Calculated properties

B2NP (#115), Pm order with 67% unlike pairs by PET-MAD-S 1.6 (machine-learned potential) → volume 8.8 Å3/atom